Calculated properties

With optB88-vdW//rev-vdW-DF2, we obtain for the formation of SiICH3* and an adsorbed iodine atom from SiI2CH3* on silicon-terminated C49-type TiSi2(021) (Miller indices for a < c < b) (remark: not checked against measurements) a reaction energy (each species adsorbed separately) of -0.67 eV.